transition-state theory with Eckart tunneling on PBE0-D3(BJ)//ωB97X-D3(BJ) predicts that the gas-phase silylation Ru(Me-amd)2(CO)2 + Si2H6 → Ru(Me-amd)(SiH3)(CO)2 + SiH3N(C(CH3)(NCH3))(CH3) (Me-amd: N,N'-dimethylacetamidinate) (remark: not checked against measurements) has a log10 of the high-pressure-limit rate constant (cm³ molecule⁻¹ s⁻¹) at 100 °C of -31.1, a log10 of the high-pressure-limit rate constant (cm³ molecule⁻¹ s⁻¹) at 200 °C of -27.9, a log10 of the high-pressure-limit rate constant (cm³ molecule⁻¹ s⁻¹) at 300 °C of -25.8 and a log10 of the high-pressure-limit rate constant (cm³ molecule⁻¹ s⁻¹) at 400 °C of -24.3. transition-state theory with Eckart tunneling on ωB97M-V//ωB97X-D3(BJ) predicts that the gas-phase reaction Si(OCH3)3(CH2CH2CH3) + cyclo[OSiH2OSiH2OSiH2] → Si(OCH3)2(CH2CH2CH3)(OSiH2OSiH2OSiH2OCH3) (second reactant: a molecular model of a siloxane ring of three Si; surface modeled: silica) (remark: not checked against measurements; a lower saddle may exist) has a log10 of the high-pressure-limit rate constant (cm³ molecule⁻¹ s⁻¹) at 100 °C of -22.8, a log10 of the high-pressure-limit rate constant (cm³ molecule⁻¹ s⁻¹) at 200 °C of -21.6, a log10 of the high-pressure-limit rate constant (cm³ molecule⁻¹ s⁻¹) at 300 °C of -20.7 and a log10 of the high-pressure-limit rate constant (cm³ molecule⁻¹ s⁻¹) at 400 °C of -20.1. transition-state theory with Eckart tunneling on ωB97M-V//ωB97X-D3(BJ) predicts that the gas-phase reaction Si(OCH3)3(CH2CH2CH3) + Si(O)(OSiH3)3 → Si(OCH3)3(CH2CH2CH2) + Si(OH)(OSiH3)3 (second reactant: a molecular model of a non-bridging oxygen, which is an Si-O radical; surface modeled: silica) (remark: not checked against measurements; overstated, as the saddle lies below the reactants) has a log10 of the high-pressure-limit rate constant (cm³ molecule⁻¹ s⁻¹) at 100 °C of -14.2, a log10 of the high-pressure-limit rate constant (cm³ molecule⁻¹ s⁻¹) at 200 °C of -14.9, a log10 of the high-pressure-limit rate constant (cm³ molecule⁻¹ s⁻¹) at 300 °C of -15.3 and a log10 of the high-pressure-limit rate constant (cm³ molecule⁻¹ s⁻¹) at 400 °C of -15.6. transition-state theory with Eckart tunneling on r2SCAN-D4//ωB97X-D3(BJ) predicts that the gas-phase ligand exchange SiCl4 + Al(N(CH3)2)3 → SiCl3N(CH3)2 + Al(N(CH3)2)2Cl (remark: not checked against measurements) has a log10 of the high-pressure-limit rate constant (cm³ molecule⁻¹ s⁻¹) at 100 °C of -17.4, a log10 of the high-pressure-limit rate constant (cm³ molecule⁻¹ s⁻¹) at 200 °C of -17.0, a log10 of the high-pressure-limit rate constant (cm³ molecule⁻¹ s⁻¹) at 300 °C of -16.7 and a log10 of the high-pressure-limit rate constant (cm³ molecule⁻¹ s⁻¹) at 400 °C of -16.4. transition-state theory with Eckart tunneling on ωB97M-V//ωB97X-D3(BJ) gives the gas-phase silylation Zn(C2H5)2 + SiH4 → Zn(C2H5)(SiH3) + C2H6 (remark: not checked against measurements) a log10 of the high-pressure-limit rate constant (cm³ molecule⁻¹ s⁻¹) at 100 °C of -36.4, a log10 of the high-pressure-limit rate constant (cm³ molecule⁻¹ s⁻¹) at 200 °C of -31.6, a log10 of the high-pressure-limit rate constant (cm³ molecule⁻¹ s⁻¹) at 300 °C of -28.3 and a log10 of the high-pressure-limit rate constant (cm³ molecule⁻¹ s⁻¹) at 400 °C of -25.9. transition-state theory with Eckart tunneling on r2SCAN-D4//ωB97X-D3(BJ) gives the gas-phase reaction WF6 + Si(OH)(OSiH3)3 → W(OSi(OSiH3)3)F5 + HF (second reactant: a molecular model of a lone silanol; surface modeled: silica) (remark: not checked against measurements) a log10 of the high-pressure-limit rate constant (cm³ molecule⁻¹ s⁻¹) at 100 °C of -22.8, a log10 of the high-pressure-limit rate constant (cm³ molecule⁻¹ s⁻¹) at 200 °C of -21.4, a log10 of the high-pressure-limit rate constant (cm³ molecule⁻¹ s⁻¹) at 300 °C of -20.5 and a log10 of the high-pressure-limit rate constant (cm³ molecule⁻¹ s⁻¹) at 400 °C of -19.9. transition-state theory with Eckart tunneling on ωB97M-V//ωB97X-D3(BJ) predicts that the gas-phase ligand exchange Ta((CH3)3CN)(N(CH3)2)3 + AlH3 → TaH((CH3)3CN)(N(CH3)2)2 + AlH2(N(CH3)2) (remark: not checked against measurements; in ωB97M-V at 300 °C it's limited by collisions, so only an upper bound; overstated, as the saddle lies below the reactants; the pair may be trapped as a complex) has a log10 of the high-pressure-limit rate constant (cm³ molecule⁻¹ s⁻¹) at 100 °C of -9.4, a log10 of the high-pressure-limit rate constant (cm³ molecule⁻¹ s⁻¹) at 200 °C of -9.3, a log10 of the high-pressure-limit rate constant (cm³ molecule⁻¹ s⁻¹) at 300 °C of -9.3 and a log10 of the high-pressure-limit rate constant (cm³ molecule⁻¹ s⁻¹) at 400 °C of -9.3. transition-state theory with Eckart tunneling on ωB97M-V//ωB97X-D3(BJ) gives the abstraction MoCl₅(g) + H(g) → MoCl₄(g) + HCl(g) (remark: not checked against measurements) a log10 of the high-pressure-limit rate constant (cm³ molecule⁻¹ s⁻¹) at 100 °C of -11.3, a log10 of the high-pressure-limit rate constant (cm³ molecule⁻¹ s⁻¹) at 200 °C of -11.1, a log10 of the high-pressure-limit rate constant (cm³ molecule⁻¹ s⁻¹) at 300 °C of -10.9 and a log10 of the high-pressure-limit rate constant (cm³ molecule⁻¹ s⁻¹) at 400 °C of -10.8. transition-state theory with Eckart tunneling on ωB97M-V//ωB97X-D3(BJ) gives the gas-phase ligand exchange B(CH3)3 + Zn(C2H5)2 → B(CH2CH3)(CH3)2 + Zn(C2H5)(CH3) (remark: not checked against measurements) a log10 of the high-pressure-limit rate constant (cm³ molecule⁻¹ s⁻¹) at 100 °C of -19.0, a log10 of the high-pressure-limit rate constant (cm³ molecule⁻¹ s⁻¹) at 200 °C of -18.3, a log10 of the high-pressure-limit rate constant (cm³ molecule⁻¹ s⁻¹) at 300 °C of -17.8 and a log10 of the high-pressure-limit rate constant (cm³ molecule⁻¹ s⁻¹) at 400 °C of -17.5. transition-state theory with Eckart tunneling on PBE0-D3(BJ)//ωB97X-D3(BJ) predicts that the gas-phase addition OsO4 + HCHO → OsO2(HCOO)(OH) (remark: not checked against measurements; may be far slower at low pressure) has a log10 of the high-pressure-limit rate constant (cm³ molecule⁻¹ s⁻¹) at 100 °C of -24.3, a log10 of the high-pressure-limit rate constant (cm³ molecule⁻¹ s⁻¹) at 200 °C of -22.0, a log10 of the high-pressure-limit rate constant (cm³ molecule⁻¹ s⁻¹) at 300 °C of -20.4 and a log10 of the high-pressure-limit rate constant (cm³ molecule⁻¹ s⁻¹) at 400 °C of -19.3. transition-state theory with Eckart tunneling on PW6B95-D3(BJ)//ωB97X-D3(BJ) gives the vapor-phase ligand metathesis of NbF₅ with SiCl₄ giving NbClF₄ and SiCl₃F (remark: not checked against measurements) a log10 of the high-pressure-limit rate constant (cm³ molecule⁻¹ s⁻¹) at 100 °C of -22.8, a log10 of the high-pressure-limit rate constant (cm³ molecule⁻¹ s⁻¹) at 200 °C of -21.1, a log10 of the high-pressure-limit rate constant (cm³ molecule⁻¹ s⁻¹) at 300 °C of -19.9 and a log10 of the high-pressure-limit rate constant (cm³ molecule⁻¹ s⁻¹) at 400 °C of -19.0. transition-state theory with Eckart tunneling on PBE0-D3(BJ)//ωB97X-D3(BJ) gives the gas-phase addition MoO2I2 + NH3 → MoO(NH2)(OH)I2 (remark: not checked against measurements; may be far slower at low pressure) a log10 of the high-pressure-limit rate constant (cm³ molecule⁻¹ s⁻¹) at 100 °C of -25.8, a log10 of the high-pressure-limit rate constant (cm³ molecule⁻¹ s⁻¹) at 200 °C of -23.3, a log10 of the high-pressure-limit rate constant (cm³ molecule⁻¹ s⁻¹) at 300 °C of -21.6 and a log10 of the high-pressure-limit rate constant (cm³ molecule⁻¹ s⁻¹) at 400 °C of -20.3. transition-state theory with Eckart tunneling on ωB97M-V//ωB97X-D3(BJ) predicts that the gas-phase protolysis Ru(EtCp)2 + HCOOH → Ru(EtCp)(HCOO) + EtCpH (EtCpH: 1-ethylcyclopentadiene) (remark: this method missed its lab check on rates) has a log10 of the high-pressure-limit rate constant (cm³ molecule⁻¹ s⁻¹) at 100 °C of -39.4, a log10 of the high-pressure-limit rate constant (cm³ molecule⁻¹ s⁻¹) at 200 °C of -34.2, a log10 of the high-pressure-limit rate constant (cm³ molecule⁻¹ s⁻¹) at 300 °C of -30.7 and a log10 of the high-pressure-limit rate constant (cm³ molecule⁻¹ s⁻¹) at 400 °C of -28.3. transition-state theory with Eckart tunneling on PBE0-D3(BJ)//ωB97X-D3(BJ) predicts that the gas-phase reaction HfCl4 + Si(OH)(OSiH3)3 → Hf(OSi(OSiH3)3)Cl3 + HCl (second reactant: a molecular model of a lone silanol; surface modeled: silica) (remark: not checked against measurements; another of the model's groups binds in the highest saddle, which may lie too low; overstated, as the saddle lies below the reactants) has a log10 of the high-pressure-limit rate constant (cm³ molecule⁻¹ s⁻¹) at 100 °C of -14.3, a log10 of the high-pressure-limit rate constant (cm³ molecule⁻¹ s⁻¹) at 200 °C of -14.9, a log10 of the high-pressure-limit rate constant (cm³ molecule⁻¹ s⁻¹) at 300 °C of -15.2 and a log10 of the high-pressure-limit rate constant (cm³ molecule⁻¹ s⁻¹) at 400 °C of -15.4. transition-state theory with Eckart tunneling on CCSD(T)//ωB97X-D3(BJ) gives the gas-phase reaction SiH₄ + HI → SiH₃I + H₂ (remark: the same calculation in ωB97M-V missed its lab check on rates; its basis overbinds saddles with such heavy atoms, so the barrier is probably too low) a log10 of the high-pressure-limit rate constant (cm³ molecule⁻¹ s⁻¹) at 100 °C of -35.2, a log10 of the high-pressure-limit rate constant (cm³ molecule⁻¹ s⁻¹) at 200 °C of -30.2, a log10 of the high-pressure-limit rate constant (cm³ molecule⁻¹ s⁻¹) at 300 °C of -26.9 and a log10 of the high-pressure-limit rate constant (cm³ molecule⁻¹ s⁻¹) at 400 °C of -24.6. transition-state theory with Eckart tunneling on r2SCAN-D4//ωB97X-D3(BJ) gives the gas-phase reaction MoOF4 + SiH3OH → MoO(OSiH3)F3 + HF (second reactant: a molecular model of a lone silanol, in its smallest model; surface modeled: silica) (remark: not checked against measurements) a log10 of the high-pressure-limit rate constant (cm³ molecule⁻¹ s⁻¹) at 100 °C of -15.5, a log10 of the high-pressure-limit rate constant (cm³ molecule⁻¹ s⁻¹) at 200 °C of -15.2, a log10 of the high-pressure-limit rate constant (cm³ molecule⁻¹ s⁻¹) at 300 °C of -15.1 and a log10 of the high-pressure-limit rate constant (cm³ molecule⁻¹ s⁻¹) at 400 °C of -14.9.